| Compound | Space group | Case | Theory | Result |
|---|---|---|---|---|
| CdCo2P2 (cadmium cobalt phosphide) | I4/mmm | (100) biaxial strain, ε_∥ = +1.5%, ε_⊥ = 0 | HSE06 hybrid DFT | near-Fermi-level density of states (DOS, window half-width ≈ 0.2 eV) 0.316 states/eV per atom; E_strain 7.114 meV/atom; mean in-plane stress (negative in compression) 5.696 GPa |
| WSi2 | Fddd | - | HISS | near-Fermi-level density of states (DOS, window half-width ≈ 0.2 eV) 0.141 states/eV per atom |
| CsCl-type LaZn | Pm-3m | - | DFT-LDA | near-Fermi-level density of states (DOS, window half-width ≈ 0.2 eV) 1.080 states/eV per atom; average band velocity magnitude at E_F 3.956 10⁵ m/s |
| Y-Au-Cd compound Y4Au3Cd | P4/mmm | keeping the Y4Au3Zn lattice | vdW-DF2 | near-Fermi-level density of states (DOS, window half-width ≈ 0.2 eV) 0.706 states/eV per atom |
| Ti-Ir compound Ti5Ir | Cmmm | - | AM05 | near-Fermi-level density of states (DOS, window half-width ≈ 0.2 eV) 1.379 states/eV per atom |
| TaNiGe | P-62m | - | DFT-LDA | near-Fermi-level density of states (DOS, window half-width ≈ 0.2 eV) 0.741 states/eV per atom |
| Pd2AuZn3 | P4/mmm | at 2.5 GPa | GGA-PBEsol | near-Fermi-level density of states (DOS, window half-width ≈ 0.2 eV) 0.270 states/eV per atom |
| HfRh2Cu | Fm-3m | - | r²SCAN-L | near-Fermi-level density of states (DOS, window half-width ≈ 0.2 eV) 0.792 states/eV per atom; average band velocity magnitude at E_F 3.122 10⁵ m/s |
| Sr-Ag-Mg compound Sr2AgMg | Amm2 | - | DFT-LDA | near-Fermi-level density of states (DOS, window half-width ≈ 0.2 eV) 0.693 states/eV per atom; average band velocity magnitude at E_F 4.196 10⁵ m/s |
| Mg-La-Al compound MgLa2Al | Fm-3m | - | GGA-PBEsol | near-Fermi-level density of states (DOS, window half-width ≈ 0.2 eV) 0.820 states/eV per atom; average band velocity magnitude at E_F 2.917 10⁵ m/s; free-carrier plasma energy averaged over all directions 2.655 eV; orientationally averaged ρλ figure of merit 21.86 10⁻¹⁶ Ω m² |
| Nb-W compound Nb5W2 | R-3m | - | HISS | near-Fermi-level density of states (DOS, window half-width ≈ 0.2 eV) 0.803 states/eV per atom |
| L12 TiRh3 | - | - | HSE03 | near-Fermi-level density of states (DOS, window half-width ≈ 0.2 eV) 0.652 states/eV per atom; average band velocity magnitude at E_F 5.260 10⁵ m/s |
| Ta-Nb-W-Ru compound Ta2NbWRu2 | Cmmm | at p = 20 GPa | HSEsol | near-Fermi-level density of states (DOS, window half-width ≈ 0.2 eV) 0.347 states/eV per atom |
| HfMoB2 (hafnium molybdenum boride) | Amm2 | keeping the TaMoB2 lattice | optB88-vdW | near-Fermi-level density of states (DOS, window half-width ≈ 0.2 eV) 0.152 states/eV per atom; average band velocity magnitude at E_F 4.432 10⁵ m/s |
| Zr3STe5 | P3m1 | - | HSE06 hybrid DFT | near-Fermi-level density of states (DOS, window half-width ≈ 0.2 eV) 0.139 states/eV per atom |
| Tl3H2F | Immm | at p = 1.5 GPa | MN15-L | near-Fermi-level density of states (DOS, window half-width ≈ 0.2 eV) 0.312 states/eV per atom |
| Ti4AlC2As | P-6m2 | - | MS2 | near-Fermi-level density of states (DOS, window half-width ≈ 0.2 eV) 0.540 states/eV per atom |
| Heusler HfNi2Al | - | - | vdW-DF3-opt1 | near-Fermi-level density of states (DOS, window half-width ≈ 0.2 eV) 0.704 states/eV per atom; average band velocity magnitude at E_F 3.909 10⁵ m/s |
| Ag2HfAs2 (silver hafnium arsenide) | P-3m1 | - | r²SCAN-L | near-Fermi-level density of states (DOS, window half-width ≈ 0.2 eV) 0.086 states/eV per atom |
| Ag2Cu3Al2 | C2/m | -1% uniaxial strain along [001] | optB88-vdW | near-Fermi-level density of states (DOS, window half-width ≈ 0.2 eV) 0.259 states/eV per atom |
| CsO3 (cesium oxide) | P21 | keeping the RbO3 lattice | optB86b-vdW | near-Fermi-level density of states (DOS, window half-width ≈ 0.2 eV) 0.993 states/eV per atom |
| KPt2P2 (potassium platinum phosphide) | I4/mmm | - | HSE06 hybrid DFT | near-Fermi-level density of states (DOS, window half-width ≈ 0.2 eV) 0.303 states/eV per atom |
| V2Ga3 | C2/m | - | HSE06 hybrid DFT | near-Fermi-level density of states (DOS, window half-width ≈ 0.2 eV) 0.241 states/eV per atom; G_Hill 84.93 GPa; modulus of elasticity (Hill average) 211.5 GPa; Poisson's ratio (Voigt–Reuss–Hill average) 0.245; polycrystalline longitudinal elastic wave velocity v_l 5.896 km s⁻¹; speed of sound (shear waves, polycrystal) 3.426 km s⁻¹ |
| HfMoSe2Te2 | P3m1 | - | HSE06 hybrid DFT | near-Fermi-level density of states (DOS, window half-width ≈ 0.2 eV) 0.199 states/eV per atom |